Calculated properties

amorphous In2O3, In atom (neighbours O at 2.06, 2.08 and 2.14 Å; H at 1.82 Å; nearest metal In at 3.33 Å; 1.82 Å from the defect) at an O vacancy holding two H (charge 0; as two H on metals; the missing O was bonded to 3 In; nearest metals In at 2.2 Å, In at 2.3 Å, In at 2.4 Å, In at 3.2 Å and In at 3.2 Å); HSE06 on r²SCAN geometries (remark: such values missed their lab check, which had only other elements; a learned potential made the glass; the sign means little, as η is near 1); quadrupole coupling C_Q of ¹¹⁵In: -278 MHz; field-gradient asymmetry η: 0.93
amorphous InZnO_x (In/Zn = 2/1), In atom (bonded to 5 O; to 6 O without the defect; 3.64 Å from the defect) at an O vacancy (charge 0; the missing O was bonded to 1 In and 2 Zn; nearest metals Zn at 1.7 Å, In at 1.8 Å, Zn at 2.4 Å, In at 3.5 Å and In at 3.5 Å); HSE06 on r²SCAN geometries (remark: such values missed their lab check, which had only other elements; a learned potential made the glass; includes a lasting rearrangement of the glass); quadrupole coupling C_Q of ¹¹⁵In: -154 MHz
amorphous In-Ga-Zn-O (In:Ga:Zn = 2:1:3), In atom (with a share of the trapped electrons; neighbours O at 2.08, 2.30, 2.30, 2.37 and 2.51 Å; nearest metal In at 2.72 Å; 4.16 Å from the defect) at interstitial H (charge -1; as a hydroxyl; nearest metals Ga at 2.3 Å, Zn at 2.6 Å, Ga at 2.6 Å, In at 2.8 Å and In at 2.8 Å); HSE06 on r²SCAN geometries (remark: such values missed their lab check, which had only other elements; a learned potential made the glass; metals trap two of the electrons, and in HSE06 such forms are almost never as stable as charge +1; includes a lasting rearrangement of the glass); quadrupole coupling C_Q of ¹¹⁵In: -466 MHz; field-gradient asymmetry η: 0.33
amorphous In-Ga-Zn-O (In:Ga:Zn = 3:2:1), In atom (bonded to 6 O; 2.31 Å from the defect) at an O vacancy (charge +2; the missing O was bonded to 3 In and 1 Zn; nearest metals In at 2.3 Å, In at 2.3 Å, Zn at 2.5 Å, In at 2.5 Å and Ga at 3.4 Å); HSE06 on r²SCAN geometries (remark: such values missed their lab check, which had only other elements; a learned potential made the glass; includes a lasting rearrangement of the glass); quadrupole coupling C_Q of ¹¹⁵In: -236 MHz
amorphous In-Ga-Zn oxide (In:Ga:Zn = 10:1:1), In atom (bonded to 5 O; 3.66 Å from the defect) at an O vacancy (charge +2; the missing O was bonded to 2 In and 1 Zn; nearest metals In at 2.4 Å, Zn at 2.5 Å, In at 2.6 Å, In at 3.3 Å and In at 3.6 Å); LAK on r²SCAN geometries (remark: such values missed their lab check, which had only other elements; a learned potential made the glass; the structure isn't a minimum in HSE06; includes a lasting rearrangement of the glass); quadrupole coupling C_Q of ¹¹⁵In: 98 MHz
amorphous In-Ga-Zn oxide (In:Ga:Zn = 2:3:1), In atom (bonded to 5 O at 2.07 to 2.33 Å), defect-free, quenched sample 7; LAK on r²SCAN geometries (remark: such values missed their lab check, which had only other elements; a learned potential made the glass; the sign means little, as η is near 1); quadrupole coupling C_Q of ¹¹⁵In: 203 MHz
amorphous InGaO_x (In/Ga = 1/1), In atom (bonded to 6 O; 3.93 Å from the defect) at an O vacancy (charge +2; the missing O was bonded to 3 In and 1 Ga; nearest metals In at 2.4 Å, In at 2.5 Å, Ga at 2.7 Å, In at 2.7 Å and Ga at 3.2 Å); HSE06 on r²SCAN geometries (remark: such values missed their lab check, which had only other elements; a learned potential made the glass; the structure isn't a minimum in HSE06); quadrupole coupling C_Q of ¹¹⁵In: 129 MHz
amorphous InGaO_x (In/Ga = 1/5), In atom (bonded to 5 O; 2.48 Å from the defect) at interstitial H (charge -1; as H on metal; nearest metals Ga at 1.5 Å, In at 2.5 Å, Ga at 2.8 Å, Ga at 2.9 Å and Ga at 3.2 Å); r²SCAN (remark: such values missed their lab check, which had only other elements; a learned potential made the glass; usually not the lowest form at this charge); quadrupole coupling C_Q of ¹¹⁵In: 125 MHz; field-gradient asymmetry η: 0.23
amorphous In-Ga-Zn-O (In:Ga:Zn = 3:1:2), In atom (neighbours O at 2.11, 2.13, 2.16, 2.22, 2.33 and 2.39 Å; nearest metal Ga at 2.90 Å; 3.64 Å from the defect) at an O vacancy (charge +2; the missing O was bonded to 1 In, 2 Ga and 1 Zn; nearest metals Zn at 2.2 Å, Ga at 2.3 Å, Ga at 2.4 Å, In at 2.5 Å and Zn at 3.4 Å); LAK on r²SCAN geometries (remark: such values missed their lab check, which had only other elements; a learned potential made the glass; the sign means little, as η is near 1); quadrupole coupling C_Q of ¹¹⁵In: -188 MHz; field-gradient asymmetry η: 0.96
amorphous In-Ga-Zn-O (In:Ga:Zn = 5:1:3), In atom (bonded to 6 O; 3.52 Å from the defect) at an O vacancy holding one H (charge -1; as H on metal; the missing O was bonded to 2 In and 2 Zn; nearest metals In at 1.6 Å, In at 2.0 Å, Zn at 2.1 Å, Zn at 3.2 Å and Zn at 3.5 Å); HSE06 on r²SCAN geometries (remark: such values missed their lab check, which had only other elements; a learned potential made the glass; metals trap two of the electrons, and in HSE06 such forms are almost never as stable as charge +1); quadrupole coupling C_Q of ¹¹⁵In: -212 MHz
amorphous In-Ga oxide (In:Ga = 3:1), In atom (bonded to 6 O; 2.68 Å from the defect) at interstitial H (charge -1; as a hydroxyl; nearest metals In at 2.6 Å, In at 2.6 Å, In at 2.7 Å, In at 2.7 Å and In at 3.1 Å); LAK on r²SCAN geometries (remark: such values missed their lab check, which had only other elements; a learned potential made the glass; metals trap two of the electrons, and in HSE06 such forms are almost never as stable as charge +1; includes a lasting rearrangement of the glass); quadrupole coupling C_Q of ¹¹⁵In: 212 MHz
amorphous In-Ga-Zn-O (In:Ga:Zn = 4:1:1), In atom (bonded to 5 O; 3.20 Å from the defect) at an O vacancy (charge +2; the missing O was bonded to 2 In and 1 Zn; nearest metals Zn at 1.9 Å, In at 1.9 Å, In at 2.3 Å, In at 3.1 Å and In at 3.2 Å); r²SCAN (remark: such values missed their lab check, which had only other elements; a learned potential made the glass); quadrupole coupling C_Q of ¹¹⁵In: -227 MHz; field-gradient asymmetry η: 0.68
amorphous In-Ga-Zn-O (In:Ga:Zn = 3:1:1), In atom (bonded to 5 O and 1 H; to 5 O without the defect; 2.00 Å from the defect) at an O vacancy with one H 3.9 Å away (charge -1; as H on metal; the missing O was bonded to 2 In and 1 Zn; the metals nearest to the vacant site are Ga at 1.1 Å, Zn at 1.8 Å, Zn at 2.0 Å, In at 3.3 Å and Zn at 3.4 Å); r²SCAN (remark: such values missed their lab check, which had only other elements; a learned potential made the glass; it may ionize in a larger cell; metals trap two of the electrons, and in HSE06 such forms are almost never as stable as charge +1; the sign means little, as η is near 1); quadrupole coupling C_Q of ¹¹⁵In: -133 MHz; field-gradient asymmetry η: 0.97
amorphous InZnO_x (In/Zn = 5/1), In atom (bonded to 5 O at 2.08 to 2.22 Å), quenched, defect-free, sample ID 7; LAK on r²SCAN geometries (remark: such values missed their lab check, which had only other elements; a learned potential made the glass); quadrupole coupling C_Q of ¹¹⁵In: -192 MHz
amorphous InZnO_x (In/Zn = 1/5), In atom (with a share of the trapped electrons; neighbours O at 2.11, 2.15 and 2.17 Å; nearest metal Zn at 2.52 Å; 1.65 Å from the defect) at an O vacancy with one H 3.5 Å away (charge -1; as H on metal; the missing O was bonded to 1 In and 3 Zn; the metals nearest to the vacant site are In at 1.6 Å, Zn at 1.9 Å, Zn at 2.6 Å, Zn at 2.6 Å and Zn at 3.0 Å); HSE06 on r²SCAN geometries (remark: such values missed their lab check, which had only other elements; a learned potential made the glass; metals trap two of the electrons, and in HSE06 such forms are almost never as stable as charge +1; includes a lasting rearrangement of the glass); quadrupole coupling C_Q of ¹¹⁵In: -483 MHz; field-gradient asymmetry η: 0.34
amorphous InZnO_x (In/Zn = 1/2), In atom (bonded to 5 O; 2.32 Å from the defect) at an O vacancy (charge +2; the missing O was bonded to 2 In and 1 Zn; nearest metals In at 2.1 Å, Zn at 2.2 Å, In at 2.3 Å, Zn at 2.6 Å and Zn at 3.2 Å); r²SCAN (remark: such values missed their lab check, which had only other elements; a learned potential made the glass); quadrupole coupling C_Q of ¹¹⁵In: -305 MHz; field-gradient asymmetry η: 0.04
amorphous InGaO_x (In/Ga = 2/1), In atom (bonded to 6 O; 2.90 Å from the defect) at interstitial H (charge -1; as a hydroxyl; nearest metals In at 2.6 Å, In at 2.6 Å, In at 2.8 Å, In at 2.9 Å and In at 3.3 Å); HSE06 on r²SCAN geometries (remark: such values missed their lab check, which had only other elements; a learned potential made the glass; metals trap two of the electrons, and in HSE06 such forms are almost never as stable as charge +1); quadrupole coupling C_Q of ¹¹⁵In: -234 MHz
amorphous In-Zn oxide (In:Zn = 1:1), In atom (bonded to 5 O at 2.09 to 2.24 Å), defect-free, quenched sample 7; r²SCAN with semicore states (remark: such values missed their lab check, which had only other elements; a learned potential made the glass); quadrupole coupling C_Q of ¹¹⁵In: 253 MHz
amorphous In-Ga-Zn oxide (In:Ga:Zn = 1:1:4), In atom (bonded to 5 O; 3.45 Å from the defect) at interstitial H (charge -1; as H on metal; nearest metals Zn at 1.8 Å, Ga at 1.8 Å, Zn at 2.2 Å, Zn at 2.5 Å and Zn at 2.7 Å); r²SCAN (remark: such values missed their lab check, which had only other elements; a learned potential made the glass; usually not the lowest form at this charge); quadrupole coupling C_Q of ¹¹⁵In: 276 MHz; field-gradient asymmetry η: 0.73
amorphous In-Ga-Zn oxide (In:Ga:Zn = 2:1:2), In atom (with a share of the trapped electrons; neighbours O at 2.11, 2.18 and 2.25 Å; nearest metal In at 2.89 Å; 4.06 Å from the defect) at interstitial H (charge -1; as a hydroxyl; nearest metals Zn at 2.4 Å, In at 2.5 Å, Zn at 2.7 Å, In at 2.9 Å and In at 3.0 Å); HSE06 on r²SCAN geometries (remark: such values missed their lab check, which had only other elements; a learned potential made the glass; it may ionize in a larger cell; metals trap two of the electrons, and in HSE06 such forms are almost never as stable as charge +1); quadrupole coupling C_Q of ¹¹⁵In: -332 MHz; field-gradient asymmetry η: 0.76
amorphous In-Ga-Zn oxide (In:Ga:Zn = 1:2:1), In atom (bonded to 6 O at 2.09 to 2.22 Å), defect-free, quenched sample 5; LAK on r²SCAN geometries (remark: such values missed their lab check, which had only other elements; a learned potential made the glass); quadrupole coupling C_Q of ¹¹⁵In: -124 MHz
amorphous In-Ga oxide (In:Ga = 1:2), In atom (bonded to 6 O; to 5 O without the defect; 3.14 Å from the defect) at an O vacancy (charge +2; the missing O was bonded to 2 In and 1 Ga; nearest metals In at 2.1 Å, Ga at 2.2 Å, In at 2.5 Å, In at 2.9 Å and In at 3.1 Å); r²SCAN (remark: such values missed their lab check, which had only other elements; a learned potential made the glass; includes a lasting rearrangement of the glass); quadrupole coupling C_Q of ¹¹⁵In: 164 MHz; field-gradient asymmetry η: 0.56
amorphous InZnO_x (In/Zn = 1/3), In atom (bonded to 4 O; 2.80 Å from the defect) at interstitial H (charge -1; as a hydroxyl; nearest metals Zn at 2.3 Å, Zn at 2.4 Å, Zn at 2.4 Å, In at 2.7 Å and Zn at 2.8 Å); HSE06 on r²SCAN geometries (remark: such values missed their lab check, which had only other elements; a learned potential made the glass; it may ionize in a larger cell; metals trap two of the electrons, and in HSE06 such forms are almost never as stable as charge +1; includes a lasting rearrangement of the glass; the sign means little, as η is near 1); quadrupole coupling C_Q of ¹¹⁵In: -169 MHz
amorphous In-Ga-Zn-O (In:Ga:Zn = 5:1:6), In atom (bonded to 5 O; 3.97 Å from the defect) at interstitial H (charge +1; as a hydroxyl; nearest metals Zn at 2.4 Å, In at 2.5 Å, In at 2.6 Å, In at 2.7 Å and In at 3.0 Å); HSE06 on r²SCAN geometries (remark: such values missed their lab check, which had only other elements; a learned potential made the glass; the structure isn't a minimum in HSE06; the sign means little, as η is near 1); quadrupole coupling C_Q of ¹¹⁵In: 152 MHz